{"formula": "Ag3Cu", "sg": "P4/mmm", "xc": "PET-OMAD-S (machine-learned potential)", "shear modulus (Hill average) [GPa]": 38.02, "Young's modulus (Hill average) [GPa]": 103.1, "elastic constant C11 [GPa]": 178.8, "elastic constant C12 [GPa]": 75.05, "elastic constant C13 [GPa]": 106.6, "elastic constant C33 [GPa]": 143.7}
{"formula": "SnCaSSe", "sg": "Pmm2, No. 25", "xc": "PET-OMat-S (machine-learned potential)", "shear modulus (Hill average) [GPa]": 24.55, "Young's modulus (Hill average) [GPa]": 61.72, "Poisson's ratio (Hill average)": 0.257, "longitudinal speed of sound in a polycrystal [km/s]": 4.184, "transverse speed of sound in a polycrystal [km/s]": 2.393, "elastic Debye temperature [K]": 266.8}
{"formula": "TaNa₃O₄", "sg": "C2/m, No. 12", "xc": "PBEsol", "shear modulus (Hill average) [GPa]": 54.87, "Young's modulus (Hill average) [GPa]": 134.8, "highest zone-centre vibration of the computed cell [cm⁻¹]": 705.9, "Poisson's ratio (Hill average)": 0.229, "longitudinal speed of sound in a polycrystal [km/s]": 5.320, "transverse speed of sound in a polycrystal [km/s]": 3.154}
{"formula": "Ta₂TiSi₂C₅", "sg": "P3m1, No. 156", "xc": "PET-MAD-S 1.6 (machine-learned potential)", "shear modulus (Hill average) [GPa]": 111.9, "Young's modulus (Hill average) [GPa]": 282.8, "elastic constant C11 [GPa]": 362.3, "elastic constant C12 [GPa]": 111.5, "elastic constant C13 [GPa]": 111.2, "elastic constant C33 [GPa]": 404.6}
{"formula": "ZnRbKSe₂", "sg": "Ima2, No. 46", "xc": "MACE-MPA-0+D3(BJ) (machine-learned potential)", "shear modulus (Hill average) [GPa]": 8.03, "Young's modulus (Hill average) [GPa]": 21.77, "highest zone-centre vibration of the computed cell [cm⁻¹]": 218.4, "energy of mixing from K2ZnSe2 and Rb2ZnSe2 in the Ibam structure [meV/atom]": 3.332, "Poisson's ratio (Hill average)": 0.355, "longitudinal speed of sound in a polycrystal [km/s]": 3.043}
{"formula": "VAg₃SSe₃", "sg": "R3m, No. 160", "xc": "PET-OMAD-S+D3(BJ) (machine-learned potential)", "shear modulus (Hill average) [GPa]": 10.65, "Young's modulus (Hill average) [GPa]": 28.50, "elastic constant C11 [GPa]": 39.92, "elastic constant C12 [GPa]": 18.33, "elastic constant C13 [GPa]": 26.36, "elastic constant C33 [GPa]": 44.99}
{"formula": "Ba2AgAuP2", "sg": "P-6m2", "xc": "PET-OMat-S (machine-learned potential)", "shear modulus (Hill average) [GPa]": 31.16, "Young's modulus (Hill average) [GPa]": 78.75, "elastic constant C11 [GPa]": 112.9, "elastic constant C12 [GPa]": 39.68, "elastic constant C13 [GPa]": 31.69, "elastic constant C33 [GPa]": 77.84}
{"formula": "InGa4P2Sb3", "sg": "I-4m2", "xc": "MACE-MPA-0 (machine-learned potential)", "shear modulus (Hill average) [GPa]": 28.51, "Young's modulus (Hill average) [GPa]": 73.25, "elastic constant C11 [GPa]": 99.53, "elastic constant C12 [GPa]": 23.69, "elastic constant C13 [GPa]": 46.05, "elastic constant C33 [GPa]": 79.63}
{"formula": "PbMgSeTe", "sg": "R3m", "xc": "PET-OMAD-S (machine-learned potential)", "shear modulus (Hill average) [GPa]": 25.03, "Young's modulus (Hill average) [GPa]": 64.07, "elastic constant C11 [GPa]": 79.94, "elastic constant C12 [GPa]": 30.15, "elastic constant C13 [GPa]": 35.45, "elastic constant C33 [GPa]": 74.87}
{"formula": "ordered Sn₀.₇₅Si₀.₂₅S₂", "sg": "P4̄, No. 81", "xc": "PBEsol", "shear modulus (Hill average) [GPa]": 9.95, "Young's modulus (Hill average) [GPa]": 24.81, "highest zone-centre vibration of the computed cell [cm⁻¹]": 528.9, "energy of mixing from SiS2 and SnS2 in the I-42d structure [meV/atom]": -6.517, "Poisson's ratio (Hill average)": 0.246, "longitudinal speed of sound in a polycrystal [km/s]": 2.945}
{"formula": "Ta3Nb3As3Sb2P", "sg": "C2", "xc": "PBEsol", "shear modulus (Hill average) [GPa]": 86.22, "Young's modulus (Hill average) [GPa]": 221.2, "highest zone-centre vibration of the computed cell [cm⁻¹]": 360.7, "energy of mixing from TaNbAsP and TaNbAsSb in the Imm2 structure [meV/atom]": 37.70, "Poisson's ratio (Hill average)": 0.283, "longitudinal speed of sound in a polycrystal [km/s]": 5.301}
{"formula": "FeRhTa", "sg": "P6₃/mmc, No. 194", "xc": "PET-OMat-S (machine-learned potential)", "shear modulus (Hill average) [GPa]": 98.61, "Young's modulus (Hill average) [GPa]": 258.6, "elastic constant C11 [GPa]": 395.4, "elastic constant C12 [GPa]": 193.1, "elastic constant C13 [GPa]": 105.5, "elastic constant C33 [GPa]": 454.2}
{"formula": "Na4SeS", "sg": "Pmmn", "case": "2 + 2 superlattice", "xc": "PET-MAD-S 1.6+D3(BJ) (machine-learned potential)", "shear modulus (Hill average) [GPa]": 17.94, "Young's modulus (Hill average) [GPa]": 44.33, "Poisson's ratio (Hill average)": 0.236, "longitudinal speed of sound in a polycrystal [km/s]": 4.676, "transverse speed of sound in a polycrystal [km/s]": 2.749, "elastic Debye temperature [K]": 316.0}
{"formula": "Zn₃Hg₃SeS₃Te₂", "sg": "Cm, No. 8", "xc": "Stillinger-Weber (force field)", "shear modulus (Hill average) [GPa]": 25.71, "Young's modulus (Hill average) [GPa]": 68.56, "highest zone-centre vibration of the computed cell [cm⁻¹]": 415.4, "energy of mixing from Hg3Zn3Se4Te2 and Hg3Zn3S4Te2 in the Cm structure [meV/atom]": 0.230, "Poisson's ratio (Hill average)": 0.334, "longitudinal speed of sound in a polycrystal [km/s]": 3.943}
{"formula": "Cu₂TaScCa", "sg": "I4̄m2, No. 119", "xc": "PET-MAD-S 1.6 (machine-learned potential)", "remark": "doubtful: it relaxed to a cell whose proportions differ from the given one's by over 8%", "shear modulus (Hill average) [GPa]": 27.98, "Young's modulus (Hill average) [GPa]": 74.97, "elastic constant C11 [GPa]": 104.1, "elastic constant C12 [GPa]": 60.81, "elastic constant C13 [GPa]": 61.65, "elastic constant C33 [GPa]": 130.0}
{"formula": "SnHf₂Ba₃O₉", "sg": "P3̄m1, No. 164", "xc": "PET-OMAD-S (machine-learned potential)", "shear modulus (Hill average) [GPa]": 96.55, "Young's modulus (Hill average) [GPa]": 240.6, "elastic constant C11 [GPa]": 283.9, "elastic constant C12 [GPa]": 92.22, "elastic constant C13 [GPa]": 97.61, "elastic constant C33 [GPa]": 278.2}